DFT results

Q: What does PBEsol+SOC give for 1T-NiTe2 (P-3m1, #164)?
A: The ħω_p is 5.0 eV, the root mean square electron velocity on the Fermi surface is 0.65 ×10⁶ m/s, the density of states at the Fermi level for both spins is 0.51 per eV per atom, the EPC constant λ is 0.41, the electron-phonon coupling parameter for transport is 0.42 and the median phonon energy weighted by α_tr²F(ω)/ω is 12 meV.

Q: What does r2SCAN+rVV10 give for ZnGa2Te4 (I-42m, #121) (calculated at 300 K)?
A: The phonon thermal conductivity is 6.3 W m-1 K-1, the phonon thermal conductivity of the isotopically pure crystal is 6.5 W m-1 K-1, the lattice thermal conductivity κ_L for 100 nm grains is 3.6 W m-1 K-1, the phonon thermal diffusivity D_ph is 4.7 mm²/s, the C_V/V is 1.33 MJ/(m³ K) and the specific-heat-weighted anharmonic phonon linewidth in percent of frequency is 0.83.

Task: estimate the HSE06+SOC result for n-type carriers in TaSiAs (P4/nmm, #129).
Answer: maximum PF/τ at 300 K 3.5 ×10¹⁰ W/(m K² s), maximum PF/τ at 600 K 3.1 ×10¹⁰ W/(m K² s) and maximum PF/τ at 900 K 1.9 ×10¹⁰ W/(m K² s)

Task: estimate the r2SCAN+U result for K2VO(P2O7) (P4bm, #100).
Answer: calculated band gap 2.61 eV

Q: What does r2SCAN give for BaCuO2 (Cmcm, #63) (calculated at 300 K)?
A: The median mean free path of heat carriers is 39 nm, the median v_g (heat carriers) is 2.5 km/s and the median relaxation time of heat-carrying phonons is 16 ps.

Task: estimate the r2SCAN result for ZnInGaO4 (R3m, #160) (remark: signs depend on the cell's orientation).
Answer: e15 component of the piezoelectric stress tensor 0.24 C m⁻², e22 component of the piezoelectric stress tensor 0.20 C m⁻², e31 component of the piezoelectric stress tensor 0.27 C m⁻² and e33 component of the piezoelectric stress tensor -0.66 C m⁻²

Q: What does r2SCAN give for CaFe2PN (Cmcm) (at 300 K)?
A: The median mean free path of heat carriers is 54 nm, the median v_g (heat carriers) is 3.9 km/s and the median relaxation time of heat-carrying phonons is 13 ps.

Q: What does r2SCAN+rVV10 and r2SCAN give for AlPSe3S (P1, #1)?
A: The Fröhlich coupling constant α for electrons is 0.785, the electron polaron binding energy is 29 meV, the electron polaron mass is 0.74 mₑ, the hole polaron coupling constant (Froehlich alpha) is 0.891, the hole polaron binding energy is 33 meV and the hole-polaron mass m_pol is 0.94 mₑ.